Relaxed structures from a DFT study of an adlayer of NiCp on Al-terminated NiAl(100)

They can include metastable forms and reference structures, such as a clean host or a free molecule. Learned potentials proposed many of the starting structures, and made any amorphous part.

A slab (Al72C5H5Ni55), relaxed in rev-vdW-DF2 with the first 72 atoms held:
137
Lattice="12.2214 0 0 0 12.2214 0 0 0 27.5" pbc="T T F"
Al 2.037 0 6
Al 6.111 0 6
Al 10.184 0 6
Al 0 2.037 6
Al 4.074 2.037 6
Al 8.148 2.037 6
Al 2.037 4.074 6
Al 6.111 4.074 6
Al 10.184 4.074 6
Al 0 6.111 6
Al 4.074 6.111 6
Al 8.148 6.111 6
Al 2.037 8.148 6
Al 6.111 8.148 6
Al 10.184 8.148 6
Al 0 10.184 6
Al 4.074 10.184 6
Al 8.148 10.184 6
Ni 0 0 7.44
Ni 4.074 0 7.44
Ni 8.148 0 7.44
Ni 2.037 2.037 7.44
Ni 6.111 2.037 7.44
Ni 10.184 2.037 7.44
Ni 0 4.074 7.44
Ni 4.074 4.074 7.44
Ni 8.148 4.074 7.44
Ni 2.037 6.111 7.44
Ni 6.111 6.111 7.44
Ni 10.184 6.111 7.44
Ni 0 8.148 7.44
Ni 4.074 8.148 7.44
Ni 8.148 8.148 7.44
Ni 2.037 10.184 7.44
Ni 6.111 10.184 7.44
Ni 10.184 10.184 7.44
Al 2.037 0 8.881
Al 6.111 0 8.881
Al 10.184 0 8.881
Al 0 2.037 8.881
Al 4.074 2.037 8.881
Al 8.148 2.037 8.881
Al 2.037 4.074 8.881
Al 6.111 4.074 8.881
Al 10.184 4.074 8.881
Al 0 6.111 8.881
Al 4.074 6.111 8.881
Al 8.148 6.111 8.881
Al 2.037 8.148 8.881
Al 6.111 8.148 8.881
Al 10.184 8.148 8.881
Al 0 10.184 8.881
Al 4.074 10.184 8.881
Al 8.148 10.184 8.881
Ni 0 0 10.321
Ni 4.074 0 10.321
Ni 8.148 0 10.321
Ni 2.037 2.037 10.321
Ni 6.111 2.037 10.321
Ni 10.184 2.037 10.321
Ni 0 4.074 10.321
Ni 4.074 4.074 10.321
Ni 8.148 4.074 10.321
Ni 2.037 6.111 10.321
Ni 6.111 6.111 10.321
Ni 10.184 6.111 10.321
Ni 0 8.148 10.321
Ni 4.074 8.148 10.321
Ni 8.148 8.148 10.321
Ni 2.037 10.184 10.321
Ni 6.111 10.184 10.321
Ni 10.184 10.184 10.321
Al 2.036 0.005 11.764
Al 0.012 2.045 11.784
Al 4.063 2.044 11.784
Al 8.147 2.029 11.774
Al 2.037 4.074 11.799
Al 6.103 4.074 11.773
Al 10.193 4.074 11.775
Al 0.013 6.102 11.784
Al 4.062 6.103 11.785
Al 8.148 6.119 11.774
Al 2.037 8.14 11.764
Al 6.119 8.159 11.784
Al 10.176 8.161 11.784
Al 4.079 10.184 11.764
Al 8.148 10.184 11.799
Al 12.214 10.184 11.764
Al 6.118 12.211 11.784
Al 10.176 12.209 11.785
Ni 6.106 2.032 13.216
Ni 10.192 2.033 13.207
Ni 8.148 4.074 13.238
Ni 6.107 6.117 13.211
Ni 10.192 6.118 13.202
Ni 0.012 8.159 13.207
Ni 4.061 8.16 13.208
Ni 2.036 10.183 13.231
Ni 0.012 12.209 13.208
Ni 4.06 12.208 13.207
Ni 8.146 0.005 13.323
Ni 2.037 2.033 13.292
Ni 4.08 4.073 13.32
Ni 12.218 4.073 13.329
Ni 2.037 6.111 13.299
Ni 8.147 8.143 13.327
Ni 6.107 10.184 13.291
Ni 10.185 10.185 13.3
Al 8.152 2.044 14.611
Al 6.117 4.077 14.61
Al 10.178 4.077 14.618
Al 8.153 6.104 14.616
Al 2.036 8.161 14.624
Al 0.013 10.184 14.624
Al 4.06 10.184 14.624
Al 2.036 12.207 14.624
Al 6.07 0.022 14.65
Al 10.222 0.026 14.652
Al 4.096 1.997 14.651
Al 12.198 1.997 14.651
Al 2.041 4.071 14.657
Al 4.099 6.148 14.652
Al 12.196 6.15 14.651
Al 6.071 8.125 14.651
Al 10.223 8.122 14.652
Al 8.143 10.187 14.657
Ni 8.15 4.075 15.99
H 7.585 1.78 17.698
C 7.82 2.842 17.679
C 9.129 3.418 17.75
H 5.784 3.804 17.682
C 6.866 3.914 17.665
C 7.59 5.149 17.727
H 10.066 2.867 17.791
C 8.986 4.841 17.779
H 9.798 5.564 17.835
H 7.151 6.143 17.761

A slab (Al72C5H5Ni55), relaxed in rev-vdW-DF2 with the first 72 atoms held:
137
Lattice="12.2214 0 0 0 12.2214 0 0 0 27.5" pbc="T T F"
Al 2.037 0 6
Al 6.111 0 6
Al 10.184 0 6
Al 0 2.037 6
Al 4.074 2.037 6
Al 8.148 2.037 6
Al 2.037 4.074 6
Al 6.111 4.074 6
Al 10.184 4.074 6
Al 0 6.111 6
Al 4.074 6.111 6
Al 8.148 6.111 6
Al 2.037 8.148 6
Al 6.111 8.148 6
Al 10.184 8.148 6
Al 0 10.184 6
Al 4.074 10.184 6
Al 8.148 10.184 6
Ni 0 0 7.44
Ni 4.074 0 7.44
Ni 8.148 0 7.44
Ni 2.037 2.037 7.44
Ni 6.111 2.037 7.44
Ni 10.184 2.037 7.44
Ni 0 4.074 7.44
Ni 4.074 4.074 7.44
Ni 8.148 4.074 7.44
Ni 2.037 6.111 7.44
Ni 6.111 6.111 7.44
Ni 10.184 6.111 7.44
Ni 0 8.148 7.44
Ni 4.074 8.148 7.44
Ni 8.148 8.148 7.44
Ni 2.037 10.184 7.44
Ni 6.111 10.184 7.44
Ni 10.184 10.184 7.44
Al 2.037 0 8.881
Al 6.111 0 8.881
Al 10.184 0 8.881
Al 0 2.037 8.881
Al 4.074 2.037 8.881
Al 8.148 2.037 8.881
Al 2.037 4.074 8.881
Al 6.111 4.074 8.881
Al 10.184 4.074 8.881
Al 0 6.111 8.881
Al 4.074 6.111 8.881
Al 8.148 6.111 8.881
Al 2.037 8.148 8.881
Al 6.111 8.148 8.881
Al 10.184 8.148 8.881
Al 0 10.184 8.881
Al 4.074 10.184 8.881
Al 8.148 10.184 8.881
Ni 0 0 10.321
Ni 4.074 0 10.321
Ni 8.148 0 10.321
Ni 2.037 2.037 10.321
Ni 6.111 2.037 10.321
Ni 10.184 2.037 10.321
Ni 0 4.074 10.321
Ni 4.074 4.074 10.321
Ni 8.148 4.074 10.321
Ni 2.037 6.111 10.321
Ni 6.111 6.111 10.321
Ni 10.184 6.111 10.321
Ni 0 8.148 10.321
Ni 4.074 8.148 10.321
Ni 8.148 8.148 10.321
Ni 2.037 10.184 10.321
Ni 6.111 10.184 10.321
Ni 10.184 10.184 10.321
Al 2.028 0 11.774
Al 6.118 0 11.774
Al 10.184 0 11.799
Al 4.074 2.046 11.775
Al 8.16 2.029 11.785
Al 12.208 2.028 11.784
Al 2.046 4.087 11.784
Al 6.102 4.086 11.784
Al 10.185 4.066 11.764
Al 0.007 6.111 11.764
Al 4.074 6.111 11.799
Al 8.142 6.11 11.764
Al 2.045 8.136 11.785
Al 6.103 8.137 11.784
Al 10.185 8.153 11.764
Al 4.074 10.177 11.774
Al 8.158 10.192 11.784
Al 12.21 10.193 11.784
Ni 4.073 0.001 13.238
Ni 2.03 2.045 13.202
Ni 6.115 2.044 13.207
Ni 8.16 4.085 13.207
Ni 12.209 4.086 13.207
Ni 10.186 6.109 13.231
Ni 8.161 8.134 13.207
Ni 12.21 8.135 13.208
Ni 2.03 10.181 13.21
Ni 6.115 10.18 13.217
Ni 0.004 -0.001 13.328
Ni 8.142 -0.001 13.322
Ni 10.184 2.037 13.301
Ni 4.074 4.07 13.328
Ni 2.036 6.111 13.299
Ni 6.114 6.11 13.292
Ni 4.075 8.154 13.322
Ni 10.185 10.181 13.29
Al 2.043 0.005 14.616
Al 6.104 0.005 14.611
Al 4.07 2.031 14.617
Al 10.185 4.087 14.624
Al 8.162 6.11 14.624
Al 12.208 6.11 14.624
Al 10.185 8.133 14.623
Al 4.071 10.192 14.61
Al 0.026 2.076 14.651
Al 8.121 2.074 14.652
Al 1.998 4.048 14.651
Al 6.15 4.05 14.651
Al 4.077 6.114 14.657
Al 1.999 8.173 14.652
Al 6.151 8.169 14.651
Al 0.022 10.145 14.651
Al 8.126 10.145 14.651
Al 10.182 12.217 14.657
Ni 4.071 0.003 15.99
C 4.695 1.013 17.743
H 4.422 9.878 17.693
C 4.276 10.956 17.672
C 3.018 11.638 17.731
H 6.384 11.747 17.702
C 5.315 11.945 17.679
C 3.278 0.822 17.775
H 2.529 1.609 17.826
H 5.215 1.967 17.782
H 2.039 11.165 17.765

A slab (Al72C5H5Ni55), relaxed in rev-vdW-DF2 with the first 72 atoms held:
137
Lattice="12.2214 0 0 0 12.2214 0 0 0 27.5" pbc="T T F"
Al 2.037 0 6
Al 6.111 0 6
Al 10.184 0 6
Al 0 2.037 6
Al 4.074 2.037 6
Al 8.148 2.037 6
Al 2.037 4.074 6
Al 6.111 4.074 6
Al 10.184 4.074 6
Al 0 6.111 6
Al 4.074 6.111 6
Al 8.148 6.111 6
Al 2.037 8.148 6
Al 6.111 8.148 6
Al 10.184 8.148 6
Al 0 10.184 6
Al 4.074 10.184 6
Al 8.148 10.184 6
Ni 0 0 7.44
Ni 4.074 0 7.44
Ni 8.148 0 7.44
Ni 2.037 2.037 7.44
Ni 6.111 2.037 7.44
Ni 10.184 2.037 7.44
Ni 0 4.074 7.44
Ni 4.074 4.074 7.44
Ni 8.148 4.074 7.44
Ni 2.037 6.111 7.44
Ni 6.111 6.111 7.44
Ni 10.184 6.111 7.44
Ni 0 8.148 7.44
Ni 4.074 8.148 7.44
Ni 8.148 8.148 7.44
Ni 2.037 10.184 7.44
Ni 6.111 10.184 7.44
Ni 10.184 10.184 7.44
Al 2.037 0 8.881
Al 6.111 0 8.881
Al 10.184 0 8.881
Al 0 2.037 8.881
Al 4.074 2.037 8.881
Al 8.148 2.037 8.881
Al 2.037 4.074 8.881
Al 6.111 4.074 8.881
Al 10.184 4.074 8.881
Al 0 6.111 8.881
Al 4.074 6.111 8.881
Al 8.148 6.111 8.881
Al 2.037 8.148 8.881
Al 6.111 8.148 8.881
Al 10.184 8.148 8.881
Al 0 10.184 8.881
Al 4.074 10.184 8.881
Al 8.148 10.184 8.881
Ni 0 0 10.321
Ni 4.074 0 10.321
Ni 8.148 0 10.321
Ni 2.037 2.037 10.321
Ni 6.111 2.037 10.321
Ni 10.184 2.037 10.321
Ni 0 4.074 10.321
Ni 4.074 4.074 10.321
Ni 8.148 4.074 10.321
Ni 2.037 6.111 10.321
Ni 6.111 6.111 10.321
Ni 10.184 6.111 10.321
Ni 0 8.148 10.321
Ni 4.074 8.148 10.321
Ni 8.148 8.148 10.321
Ni 2.037 10.184 10.321
Ni 6.111 10.184 10.321
Ni 10.184 10.184 10.321
Al 2.03 0 11.773
Al 6.12 0 11.775
Al 10.184 0 11.799
Al 4.074 2.045 11.774
Al 8.16 2.029 11.784
Al 12.211 2.029 11.784
Al 2.045 4.084 11.784
Al 6.102 4.086 11.784
Al 10.184 4.068 11.764
Al 0.005 6.111 11.763
Al 4.074 6.111 11.799
Al 8.14 6.111 11.764
Al 2.045 8.136 11.784
Al 6.102 8.134 11.784
Al 10.184 8.155 11.764
Al 4.074 10.176 11.774
Al 8.161 10.193 11.784
Al 12.21 10.193 11.785
Ni 4.075 -0.001 13.238
Ni 2.033 2.042 13.216
Ni 6.118 2.042 13.207
Ni 8.159 4.086 13.207
Ni 12.208 4.088 13.207
Ni 10.183 6.111 13.231
Ni 8.159 8.136 13.208
Ni 12.208 8.136 13.207
Ni 2.033 10.178 13.211
Ni 6.118 10.178 13.202
Ni 0.006 0.001 13.321
Ni 8.144 0.001 13.329
Ni 10.184 2.04 13.293
Ni 4.073 4.068 13.323
Ni 2.033 6.111 13.29
Ni 6.111 6.111 13.3
Ni 4.073 8.152 13.326
Ni 10.185 10.183 13.298
Al 4.079 2.03 14.611
Al 10.184 4.088 14.624
Al 8.161 6.111 14.624
Al 12.207 6.111 14.624
Al 10.184 8.134 14.624
Al 4.079 10.191 14.615
Al 2.044 12.219 14.61
Al 6.105 12.219 14.617
Al 10.188 0.002 14.657
Al 0.023 2.076 14.651
Al 8.124 2.077 14.651
Al 6.148 4.048 14.652
Al 1.997 4.052 14.651
Al 4.069 6.109 14.657
Al 1.997 8.17 14.651
Al 6.149 8.174 14.651
Al 0.025 10.147 14.652
Al 8.122 10.146 14.651
Ni 4.077 12.22 15.99
C 2.796 0.161 17.667
H 1.714 0.276 17.687
C 3.756 1.227 17.683
H 3.526 2.29 17.705
C 3.514 11.144 17.725
C 5.061 0.644 17.75
H 6.001 1.191 17.792
H 3.069 10.152 17.756
H 5.719 10.716 17.828
C 4.912 11.444 17.776

A slab (Al72C5H5Ni55), relaxed in rev-vdW-DF2 with the first 72 atoms held:
137
Lattice="12.2214 0 0 0 12.2214 0 0 0 27.5" pbc="T T F"
Al 2.037 0 6
Al 6.111 0 6
Al 10.184 0 6
Al 0 2.037 6
Al 4.074 2.037 6
Al 8.148 2.037 6
Al 2.037 4.074 6
Al 6.111 4.074 6
Al 10.184 4.074 6
Al 0 6.111 6
Al 4.074 6.111 6
Al 8.148 6.111 6
Al 2.037 8.148 6
Al 6.111 8.148 6
Al 10.184 8.148 6
Al 0 10.184 6
Al 4.074 10.184 6
Al 8.148 10.184 6
Ni 0 0 7.44
Ni 4.074 0 7.44
Ni 8.148 0 7.44
Ni 2.037 2.037 7.44
Ni 6.111 2.037 7.44
Ni 10.184 2.037 7.44
Ni 0 4.074 7.44
Ni 4.074 4.074 7.44
Ni 8.148 4.074 7.44
Ni 2.037 6.111 7.44
Ni 6.111 6.111 7.44
Ni 10.184 6.111 7.44
Ni 0 8.148 7.44
Ni 4.074 8.148 7.44
Ni 8.148 8.148 7.44
Ni 2.037 10.184 7.44
Ni 6.111 10.184 7.44
Ni 10.184 10.184 7.44
Al 2.037 0 8.881
Al 6.111 0 8.881
Al 10.184 0 8.881
Al 0 2.037 8.881
Al 4.074 2.037 8.881
Al 8.148 2.037 8.881
Al 2.037 4.074 8.881
Al 6.111 4.074 8.881
Al 10.184 4.074 8.881
Al 0 6.111 8.881
Al 4.074 6.111 8.881
Al 8.148 6.111 8.881
Al 2.037 8.148 8.881
Al 6.111 8.148 8.881
Al 10.184 8.148 8.881
Al 0 10.184 8.881
Al 4.074 10.184 8.881
Al 8.148 10.184 8.881
Ni 0 0 10.321
Ni 4.074 0 10.321
Ni 8.148 0 10.321
Ni 2.037 2.037 10.321
Ni 6.111 2.037 10.321
Ni 10.184 2.037 10.321
Ni 0 4.074 10.321
Ni 4.074 4.074 10.321
Ni 8.148 4.074 10.321
Ni 2.037 6.111 10.321
Ni 6.111 6.111 10.321
Ni 10.184 6.111 10.321
Ni 0 8.148 10.321
Ni 4.074 8.148 10.321
Ni 8.148 8.148 10.321
Ni 2.037 10.184 10.321
Ni 6.111 10.184 10.321
Ni 10.184 10.184 10.321
Al 10.184 0.009 11.775
Al 4.074 2.029 11.765
Al 8.156 2.049 11.784
Al 12.213 2.05 11.784
Al 2.03 4.073 11.764
Al 6.117 4.073 11.764
Al 10.185 4.074 11.799
Al 4.074 6.116 11.763
Al 8.155 6.1 11.785
Al 12.213 6.099 11.785
Al 10.184 8.14 11.773
Al 2.048 8.155 11.784
Al 6.1 8.155 11.784
Al 0.008 10.184 11.774
Al 4.074 10.185 11.799
Al 8.14 10.184 11.774
Al 2.05 12.213 11.784
Al 6.098 12.213 11.784
Ni 0.006 0.008 13.203
Ni 8.143 0.008 13.206
Ni 2.049 2.049 13.207
Ni 6.098 2.048 13.207
Ni 4.073 4.072 13.231
Ni 2.049 6.097 13.207
Ni 6.097 6.097 13.208
Ni 0.006 8.144 13.212
Ni 8.143 8.144 13.215
Ni 10.185 10.185 13.238
Ni 4.074 0 13.301
Ni 10.184 2.034 13.329
Ni 0.002 4.074 13.297
Ni 8.145 4.074 13.294
Ni 10.184 6.117 13.321
Ni 4.074 8.143 13.29
Ni 2.033 10.183 13.326
Ni 6.116 10.183 13.323
Al 4.074 2.05 14.624
Al 2.05 4.073 14.624
Al 6.097 4.073 14.624
Al 4.073 6.096 14.624
Al 10.186 8.154 14.61
Al 8.154 10.19 14.612
Al 12.215 10.19 14.614
Al 10.186 12.215 14.618
Al 2.01 0.038 14.651
Al 6.137 0.037 14.652
Al 0.039 2.012 14.651
Al 8.108 2.013 14.651
Al 10.183 4.078 14.657
Al 0.038 6.135 14.652
Al 8.109 6.133 14.651
Al 2.015 8.107 14.651
Al 6.132 8.108 14.651
Al 4.075 10.18 14.657
Ni 10.186 10.187 15.989
H 10.008 7.811 17.682
C 10.082 8.896 17.663
H 0.081 9.249 17.74
H 7.929 9.548 17.716
C 11.295 9.658 17.713
C 8.983 9.816 17.691
C 10.945 11.044 17.772
C 9.518 11.142 17.758
H 11.643 11.877 17.822
H 8.938 12.061 17.805

A slab (Al72C5H5Ni55), relaxed in rev-vdW-DF2 with the first 72 atoms held:
137
Lattice="12.2214 0 0 0 12.2214 0 0 0 27.5" pbc="T T F"
Al 2.037 0 6
Al 6.111 0 6
Al 10.184 0 6
Al 0 2.037 6
Al 4.074 2.037 6
Al 8.148 2.037 6
Al 2.037 4.074 6
Al 6.111 4.074 6
Al 10.184 4.074 6
Al 0 6.111 6
Al 4.074 6.111 6
Al 8.148 6.111 6
Al 2.037 8.148 6
Al 6.111 8.148 6
Al 10.184 8.148 6
Al 0 10.184 6
Al 4.074 10.184 6
Al 8.148 10.184 6
Ni 0 0 7.44
Ni 4.074 0 7.44
Ni 8.148 0 7.44
Ni 2.037 2.037 7.44
Ni 6.111 2.037 7.44
Ni 10.184 2.037 7.44
Ni 0 4.074 7.44
Ni 4.074 4.074 7.44
Ni 8.148 4.074 7.44
Ni 2.037 6.111 7.44
Ni 6.111 6.111 7.44
Ni 10.184 6.111 7.44
Ni 0 8.148 7.44
Ni 4.074 8.148 7.44
Ni 8.148 8.148 7.44
Ni 2.037 10.184 7.44
Ni 6.111 10.184 7.44
Ni 10.184 10.184 7.44
Al 2.037 0 8.881
Al 6.111 0 8.881
Al 10.184 0 8.881
Al 0 2.037 8.881
Al 4.074 2.037 8.881
Al 8.148 2.037 8.881
Al 2.037 4.074 8.881
Al 6.111 4.074 8.881
Al 10.184 4.074 8.881
Al 0 6.111 8.881
Al 4.074 6.111 8.881
Al 8.148 6.111 8.881
Al 2.037 8.148 8.881
Al 6.111 8.148 8.881
Al 10.184 8.148 8.881
Al 0 10.184 8.881
Al 4.074 10.184 8.881
Al 8.148 10.184 8.881
Ni 0 0 10.321
Ni 4.074 0 10.321
Ni 8.148 0 10.321
Ni 2.037 2.037 10.321
Ni 6.111 2.037 10.321
Ni 10.184 2.037 10.321
Ni 0 4.074 10.321
Ni 4.074 4.074 10.321
Ni 8.148 4.074 10.321
Ni 2.037 6.111 10.321
Ni 6.111 6.111 10.321
Ni 10.184 6.111 10.321
Ni 0 8.148 10.321
Ni 4.074 8.148 10.321
Ni 8.148 8.148 10.321
Ni 2.037 10.184 10.321
Ni 6.111 10.184 10.321
Ni 10.184 10.184 10.321
Al 6.118 0.01 11.784
Al 10.176 0.012 11.785
Al 4.079 2.037 11.764
Al 8.148 2.037 11.799
Al 12.214 2.037 11.764
Al 2.037 4.081 11.764
Al 6.119 4.062 11.784
Al 10.176 4.06 11.784
Al 0.013 6.119 11.784
Al 4.062 6.119 11.785
Al 8.148 6.102 11.774
Al 2.037 8.148 11.799
Al 6.103 8.148 11.773
Al 10.193 8.148 11.775
Al 0.012 10.176 11.784
Al 4.063 10.177 11.784
Al 8.148 10.192 11.774
Al 2.036 12.216 11.764
Ni 0.012 0.013 13.207
Ni 4.06 0.014 13.207
Ni 2.035 2.038 13.231
Ni 0.012 4.062 13.207
Ni 4.061 4.062 13.208
Ni 6.107 6.104 13.21
Ni 10.192 6.104 13.202
Ni 8.148 8.147 13.237
Ni 6.107 10.189 13.216
Ni 10.192 10.189 13.207
Ni 6.106 2.037 13.29
Ni 10.184 2.036 13.3
Ni 8.147 4.077 13.326
Ni 2.037 6.11 13.298
Ni 4.08 8.148 13.321
Ni 12.218 8.148 13.329
Ni 2.037 10.188 13.293
Ni 8.146 12.215 13.323
Al 2.036 0.014 14.624
Al 0.013 2.037 14.624
Al 4.059 2.037 14.624
Al 2.036 4.06 14.624
Al 8.152 6.116 14.614
Al 6.118 8.145 14.61
Al 10.179 8.144 14.617
Al 8.152 10.177 14.613
Al 8.143 2.034 14.657
Al 6.071 4.096 14.651
Al 10.223 4.1 14.651
Al 4.099 6.073 14.652
Al 12.196 6.072 14.651
Al 2.041 8.15 14.657
Al 4.096 10.224 14.651
Al 12.198 10.224 14.651
Al 6.071 12.199 14.651
Al 10.222 12.195 14.652
Ni 8.15 8.143 15.989
C 7.579 7.067 17.722
C 6.875 8.313 17.669
H 5.794 8.439 17.69
C 9.145 8.773 17.749
C 7.845 9.369 17.686
H 7.626 10.435 17.712
H 7.124 6.08 17.751
H 9.78 6.616 17.82
C 8.98 7.352 17.771
H 10.09 9.309 17.792

A slab (Al72C10H10Ni56), relaxed in rev-vdW-DF2 with the first 72 atoms held:
148
Lattice="12.2214 0 0 0 12.2214 0 0 0 27.5" pbc="T T F"
Al 2.037 0 6
Al 6.111 0 6
Al 10.184 0 6
Al 0 2.037 6
Al 4.074 2.037 6
Al 8.148 2.037 6
Al 2.037 4.074 6
Al 6.111 4.074 6
Al 10.184 4.074 6
Al 0 6.111 6
Al 4.074 6.111 6
Al 8.148 6.111 6
Al 2.037 8.148 6
Al 6.111 8.148 6
Al 10.184 8.148 6
Al 0 10.184 6
Al 4.074 10.184 6
Al 8.148 10.184 6
Ni 0 0 7.44
Ni 4.074 0 7.44
Ni 8.148 0 7.44
Ni 2.037 2.037 7.44
Ni 6.111 2.037 7.44
Ni 10.184 2.037 7.44
Ni 0 4.074 7.44
Ni 4.074 4.074 7.44
Ni 8.148 4.074 7.44
Ni 2.037 6.111 7.44
Ni 6.111 6.111 7.44
Ni 10.184 6.111 7.44
Ni 0 8.148 7.44
Ni 4.074 8.148 7.44
Ni 8.148 8.148 7.44
Ni 2.037 10.184 7.44
Ni 6.111 10.184 7.44
Ni 10.184 10.184 7.44
Al 2.037 0 8.881
Al 6.111 0 8.881
Al 10.184 0 8.881
Al 0 2.037 8.881
Al 4.074 2.037 8.881
Al 8.148 2.037 8.881
Al 2.037 4.074 8.881
Al 6.111 4.074 8.881
Al 10.184 4.074 8.881
Al 0 6.111 8.881
Al 4.074 6.111 8.881
Al 8.148 6.111 8.881
Al 2.037 8.148 8.881
Al 6.111 8.148 8.881
Al 10.184 8.148 8.881
Al 0 10.184 8.881
Al 4.074 10.184 8.881
Al 8.148 10.184 8.881
Ni 0 0 10.321
Ni 4.074 0 10.321
Ni 8.148 0 10.321
Ni 2.037 2.037 10.321
Ni 6.111 2.037 10.321
Ni 10.184 2.037 10.321
Ni 0 4.074 10.321
Ni 4.074 4.074 10.321
Ni 8.148 4.074 10.321
Ni 2.037 6.111 10.321
Ni 6.111 6.111 10.321
Ni 10.184 6.111 10.321
Ni 0 8.148 10.321
Ni 4.074 8.148 10.321
Ni 8.148 8.148 10.321
Ni 2.037 10.184 10.321
Ni 6.111 10.184 10.321
Ni 10.184 10.184 10.321
Al 2.037 0.001 11.762
Al 0.001 2.045 11.777
Al 4.071 2.046 11.776
Al 8.148 2.024 11.793
Al 2.036 4.088 11.794
Al 6.114 4.064 11.777
Al 10.182 4.064 11.778
Al 0.017 6.116 11.788
Al 4.056 6.117 11.787
Al 8.148 6.109 11.764
Al 2.037 8.146 11.782
Al 6.114 8.154 11.77
Al 10.181 8.152 11.769
Al 0.003 10.179 11.77
Al 4.071 10.178 11.771
Al 8.147 10.184 11.781
Al 6.127 12.215 11.787
Al 10.169 12.217 11.788
Ni 6.112 6.122 13.177
Ni 10.18 6.122 13.184
Ni 0.011 8.163 13.231
Ni 4.061 8.164 13.236
Ni 6.123 10.167 13.237
Ni 10.174 10.166 13.228
Ni 0.005 12.211 13.189
Ni 4.071 12.211 13.184
Ni 6.096 2.019 13.27
Ni 10.196 2.019 13.277
Ni 2.037 2.051 13.254
Ni 4.088 4.093 13.264
Ni 8.148 4.058 13.258
Ni 12.209 4.093 13.269
Ni 8.147 8.13 13.308
Ni 2.037 10.2 13.302
Ni 8.147 12.216 13.347
Ni 2.036 6.114 13.359
Al 2.04 0.009 14.598
Al 4.081 2.016 14.619
Al 8.145 2.037 14.638
Al 12.215 2.015 14.618
Al 2.039 4.069 14.645
Al 6.101 4.1 14.622
Al 10.193 4.1 14.621
Al 8.144 6.099 14.605
Al 6.08 8.124 14.639
Al 10.214 8.127 14.639
Al 2.035 8.172 14.643
Al 4.103 10.206 14.641
Al 8.15 10.164 14.642
Al 12.19 10.203 14.639
Al 4.126 6.131 14.666
Al 12.168 6.133 14.667
Al 6.061 12.199 14.666
Al 10.234 12.195 14.664
Ni 2.04 2.019 16.004
Ni 8.142 4.091 16.002
C 1.857 0.735 17.68
H 4.092 0.952 17.75
C 3.111 1.424 17.736
H 11.968 1.505 17.73
C 0.814 1.718 17.709
H 8.543 1.766 17.733
C 8.373 2.84 17.705
H 10.457 3.693 17.735
C 9.382 3.858 17.707
H 1.717 11.878 17.687
C 2.844 2.827 17.797
C 1.426 3.01 17.781
H 6.132 2.988 17.779
C 7.097 3.489 17.75
H 3.583 3.623 17.849
H 0.908 3.966 17.831
C 7.317 4.902 17.779
C 8.728 5.131 17.752
H 6.546 5.669 17.813
H 9.222 6.1 17.782
